Computed values

| formula | symmetry | case | method | remark | result |
|---|---|---|---|---|---|
| alpha-quartz SiO2 | #154 | H–Ga complex (H_i–Ga_Si), net spin moment: 1 μB for charge -1, 0 μB for charge -2, metastable defect configuration for charge -1 | HSE06 + one-dimensional multiphonon theory | one charge is never the lowest (negative U); the pair isn't bound at some charges; one vibration describes it poorly; the repulsion is overstated; depends on where the coupling is taken; such values missed their lab check badly, and real capture can be far faster | σ_n(T = 300 K) for direct multiphonon capture of an electron at a defect of charge -1 3.4e-18 cm²; σ_n(T = 150 K) for direct multiphonon capture of an electron at a defect of charge -1 1.4e-19 cm²; σ_n(T = 450 K) for direct multiphonon capture of an electron at a defect of charge -1 1.5e-17 cm²; direct multiphonon electron capture coefficient at 300 K for the defect in charge state -1 5.7e-11 cm³/s; local Arrhenius activation energy of the electron-capture cross-section σ_n at about 300 K, trap charge -1 before capture 0.10 eV |
| Ni/Si-terminated NiSi(111) with adsorbed CH3Cl | - | - | rev-vdW-DF2 | - | ΔZPE of adsorption 0.02 eV; q_Bader(ads) 0.02 e; work function change upon adsorption at one adsorbate per 1.16 nm² -0.54 eV; highest harmonic wavenumber of the adsorbate 3084 cm-1 |
| N dangling-bond defect (Ga2Al back-bonded) in the near-interface region of the Al2O3/Al0.25Ga0.75N(0001) stack | - | 1.1 Å into the Al0.25Ga0.75N from interface 2, the N face, (000-1), of Al0.25Ga0.75N against Al2O3, total charge 0, reaction: N-H + H′2 → N-H′ + HH′ | RPBE | one path at one site in one model; not checked against measurements | E(initial) w.r.t. isolated passivated site (q = 0) + gas-phase H2 1.92 eV; transition-state energy relative to the isolated neutral passivated site and gas-phase H2 4.34 eV; energy of the final state with respect to the neutral passivated site alone and a free H2 molecule 1.92 eV |
| Hf(OEt)4 adsorbed on bare Ru(0001) | - | molecularly adsorbed at 0.63 per nm² | vdW-DF2 | the same calculation in r2SCAN+rVV10 missed its lab check; counts from the monomer, though the vapour can be largely dimers | electronic adsorption energy ΔE_ads, exothermic negative -1.80 eV |
| coherent rutile TiO2/ZrO2 multilayer with periodic (100) stacking | - | period of 3 + 1 cation planes, relaxed to zero stress, P2, referred to the parent rutile axes | r2SCAN+rVV10 | not checked against measurements; undoped rutile TiO2 comes out much too soft | average Ti polar off-centering along a 0.000 Å; mean polar off-centring of titanium along the b axis 0.000 Å; c component of the average Ti polar displacement 0.127 Å |
| an extra Re atom in amorphous W2N | - | relaxed from the largest voids, mean over sites | DFT (r2SCAN) | a learned potential made the glass | Bader charge of Re at its equilibrium site 0.20 e; V_Bader(Re) at the energy minimum 16.1 Å3; Re magnetic moment at the energy minimum 0.0 μB; first-neighbour distance of the Re atom at its local energy minimum 2.01 Å |
| T-phase (P42/nmc) Hf0.5Zr0.5O2 (001) film with 7 layers of metal ions and vacuum on both sides | - | orientation given in the axes of a 3.6 × 3.6 × 5.2 Å cell, Hf planes alternating with Zr planes, both faces clean | r2SCAN+rVV10 | not checked against measurements | effective coordination number in cation layer 1 from the surface, averaged over both faces 4.7; effective coordination number in cation layer 2 from the surface, averaged over both faces 5.8; effective coordination number in cation layer 3 from the surface, averaged over both faces 6.3; effective coordination number in cation layer 4 from the surface, averaged over both faces 6.5 |
| InGaZnO4 in the amorphous phase | - | Ga atom (neighbours O at 1.85, 1.85 and 1.87 Å; H at 1.59 Å; nearest metal Ga at 3.03 Å; 1.59 Å from the defect) at an O vacancy holding two H (charge 0; as two H on metals; the missing O was bonded to 1 In and 2 Ga; nearest metals Ga at 2.0 Å, Ga at 2.0 Å, In at 2.4 Å, Zn at 2.9 Å and Zn at 3.0 Å) | LAK on r2SCAN geometries | such values missed their lab check; a learned potential made the glass | C_Q(⁷¹Ga) -9.3 MHz; η_Q 0.32 |
| pristine (100) facet of Cu | - | ordered monolayer of the phosphonic acid C2H7O3P (R-PO(OH)2 → RPO3H* + ½ H2, R = ethyl), grafting density 4.51 molecules/nm², 2 per simulation cell | BEEF-vdW on rev-vdW-DF2 geometries | not checked against measurements | energy of reaction per attached molecule starting from the unfunctionalised substrate and the gas (negative if downhill) -1.26 eV; work function of the bare surface 4.73 eV |
| GaN(10-10), with one NH2 on each top Ga and one H on each top N | - | reaction NH2* + aniline → NHPh* + NH3 (surface group's replacement), 0.99 nm² cell | ωB97M-V//r2SCAN+rVV10 | not checked against measurements | surface reaction barrier from the adsorbed reactant, E_act 1.49 eV; transition state energy with respect to the isolated reactants 0.76 eV; ΔE‡_rev (adsorbed products) 1.47 eV; overall kinetic barrier for reaction and desorption (largest cumulative climb between any state and a later one) 1.49 eV |
| bare Si(100), with buckled dimers (p(2×2)) | - | Hf atom (in Cl3Hf; bonded to 3 Cl, and to 2 Si of the surface) of the adsorbed product of the step HfCl4 → HfCl3* + Cl*, coverage 0.85 per nm² | r2SCAN+rVV10 | the product may have lower forms | min. Hf-Cl bond distance 2.30 Å; longest Hf–Cl bond 2.38 Å; shortest Hf–Si bond length to the surface 2.73 Å; longest adsorbate–surface Hf–Si bond 2.94 Å; Δz above the uppermost heavy atom of the adsorbate-free surface 1.7 Å |
| Ge(100)-(2×1):H,OH (one of each per dimer, OH at the same end of every dimer in a row) | - | band of the Hf-Cl stretch of Cl bonded to Hf (the higher in wavenumber of 2 such; one mode per cell) at the reacting site after the step O-H* + HfCl4 → O-HfCl3* + HCl, cell covering 1.3 square nanometres | DFT (PBEsol) | not checked against measurements; the product may have lower forms | IR intensity per cell with the field normal to the surface 33 km/mol |
| AlN(10-10) with one NH2 adsorbed at each top-layer Al site and one H at each top-layer N site | - | Cl atom (in AlClH2N; bonded to Al; accepting 2 H bonds from N) of the adsorbed product of the step N-AlMeCl* + NH3 → N-AlCl(NH2)* + CH4 (earlier: AlMe2Cl monomer binds at N-H and loses Me as CH4), θ = 1.08 nm⁻² | PBEsol ΔSCF on r2SCAN+rVV10 geometries | its lab check passed, but had no case like this; the product may have lower forms | Cl 2p3/2 XPS peak position on a binding-energy scale zeroed at the adsorbate-free surface's vacuum level and calibrated with one measured line 203.34 eV |
| zinc-blende SiGe | F-43m | vacancy of Ge, an ordered alloy, charge -2, spin 1, about D2d symmetry, nucleus: Si with 3 Ge at 2.43 to 2.50 Å, with the most spin, mean of 4 alike | PBEsol on HSE06 geometries | a lower, rearranged state exists; the state is in doubt | spin density integrated over the atom's Voronoi cell 0.186 electrons |
| gaseous GaCl(OiPr) | - | name: chloro(isopropoxo)gallium | ωB97M-V//ωB97X-D3(BJ) | the ion is at best metastable | energy change of the cation on relaxation from the neutral geometry -1.12 eV |
| monoclinic P21/c ZrO2 with 3.12% cation-site Ca doping and 1.56% of O sites vacant for charge compensation | - | on a (001) polar-phase template at +3% epitaxial strain, in its own energetically favored orientation, one Zr31CaO63 quasirandom configuration | r2SCAN+rVV10 | - | mean net Bader charge of Ca 1.58 e; mean net Bader charge of Zr 2.68 e; mean net Bader charge of O -1.34 e |
| lone Ge adatom on free-standing phosphorene-like (puckered) monolayer GeS | - | - | hybrid DFT (HSE06) | such values missed their lab check | transition level ε(+/2+) measured from the VBM 0.34 eV; transition level ε(+/2+) measured down from the CBM 2.12 eV; (+2/+1) charge transition level relative to the vacuum level -5.25 eV; transition level ε(0/+) measured from the VBM 0.82 eV; transition level ε(0/+) measured down from the CBM 1.64 eV; (+1/0) charge transition level relative to the vacuum level -4.77 eV |
| polar dissociation of an isolated TiCl(NH2)3 molecule to Ti(NH2)3⁺ and Cl⁻ by electron impact | - | - | ωB97M-V//ωB97X-D3(BJ) | not checked against measurements | thermochemical threshold E_th(0 K) 7.28 eV |
| reaction ReOCl3(g) + e⁻ → ReOCl2(g) + Cl⁻(g) | - | - | r2SCAN-D4//ωB97X-D3(BJ) | not checked against measurements | thermochemical threshold E_th(0 K) -0.24 eV |
| gas-phase dissociation Hf(OEt)3 → Hf(OEt)2 + OEt | - | - | ωB97M-V//ωB97X-D3(BJ) | not checked against measurements; a structure keeps a stray imaginary mode | bond strength (BDE, 0 K) 4.72 eV |
| gaseous HfCl4(NMe3) | - | name: tetrachloro(trimethylamine)hafnium | binary-encounter-Bethe (BEB) theory on Hartree-Fock orbitals with an ωB97M-V threshold | not checked against measurements; Hartree-Fock's electronic state may differ from DFT's | peak electron-impact TICS 25.4 Å²; electron impact energy at maximum σ_ion 74 eV |
| SiH3Cl* on the Ni-terminated δ-Ni2Si(100) surface (axes b < a < c) | - | - | rev-vdW-DF2 | - | ΔZPE of adsorption -0.02 eV; q_Bader(ads) -0.08 e; work function change upon adsorption at one adsorbate per 1.05 nm² -0.09 eV; highest harmonic wavenumber of the adsorbate 2175 cm-1 |
| Nb in place of Li at the 180° domain wall on (11-20) in R3c LiNbO3 | - | the Y wall, charge +4, defect at (0.25, 0.25, 0.25) of the non-polar parent's rhombohedral cell, one defect per 82 Å² of wall | r2SCAN on r2SCAN+rVV10 geometries | not checked against measurements | E_b of the pristine domain wall (same wall area) 0.214 eV |
| gas-phase reaction IrCl(CO)2 + NH3 → Ir(NH2)(CO)2 + HCl | - | - | CCSD(T)//PBE0-D3(BJ) | not checked against measurements; the saddle lies below the separated products; a lower saddle may have been missed; the barrier from the reactants' complex may be much higher | one-step activation enthalpy at 298 K relative to the separated reactants 47.0 kJ mol⁻¹ |
| rock salt YS | #225 | DFT-r2SCAN optimised crystal structure | r2SCAN+SOC | - | ρ₀λ product (constant mean free path approximation) 10.0 ×10⁻¹⁶ Ω m² |
| Al(CH3)2* + TaI5* → Al(CH3)2I* + TaI4* step on the (110) surface of Al3Ta with Al termination | - | - | harmonic transition-state theory on optB88-vdW//rev-vdW-DF2 | the same calculation in rev-vdW-DF2 missed its lab check on barriers; a lower minimum lies just before the saddle; further bonds break past the saddle | base-10 logarithm of the per-site forward rate constant in s⁻¹ at 200 °C and unit coverages 13.0; base-10 logarithm of the per-site forward rate constant in s⁻¹ at 300 °C and unit coverages 13.1; base-10 logarithm of the per-site forward rate constant in s⁻¹ at 400 °C and unit coverages 12.9 |
| H-passivated Si(001)-2×1, except at the reaction site, with a single subsurface Ga atom just below that site | - | reaction Si2H6(g) → SiH3* + SiH3* (dissociative adsorption) at the two atoms of one dimer (bare Si and bare Si), cell cross-section 2.36 nm² parallel to the surface | HSE06-D3(BJ)//r2SCAN+rVV10 | r2SCAN+rVV10 missed its lab check on barriers | surface reaction barrier from the adsorbed reactant, E_act 0.55 eV; transition state energy with respect to the isolated reactants -0.08 eV; reverse barrier height E_b,rev 1.96 eV; E_a,overall (largest energy increase from any state to a later one) 0.55 eV |
| wurtzite BeO doped with 50% Mg on the cation sites | - | cell and ions relaxed to zero stress, single Be24Mg24O48 SQS cell | hybrid DFT (HSE06) | not checked against measurements | longitudinal acoustic velocity along c (open circuit) 9.05 km/s |
| wurtzite AlN doped with 33.3% In on the cation sites | - | (0001)-oriented film at 0% biaxial strain, single Al32In16N48 special quasirandom structure | r2SCAN+rVV10 | this method missed its lab check | ion-clamped dielectric constant perpendicular to c 5.01; high-frequency dielectric constant parallel to the c axis 5.23 |
| wurtzite AlN with C replacing N at the 180° domain wall on (21-30) | - | charge state -1, one defect per 83 Å² of an IDB* kinked every 2½ cells, wall step displacing the kinks, +4% biaxial strain perpendicular to the polarization | HSE06 on r2SCAN+rVV10 geometries | not checked against measurements | E_b of the pristine domain wall (same wall area) 0.654 eV |
| CCN(ads) → C2(ads) + N(ads) on the Rh(111) surface | - | - | optB88-vdW//rev-vdW-DF2 | not checked against measurements | reaction energy with each species adsorbed separately 0.37 eV |
| MgO(111) (hydroxylated, bridging OH: 13.1 nm⁻²) | - | surface O atom (bonded to 6 Mg; 2.3 Å below the surface's top heavy atom; one of 12 alike) | PBEsol ΔSCF on r2SCAN+rVV10 geometries | - | O 1s ionization potential (IP, relative to vacuum, aligned to one experimental line) 532.36 eV |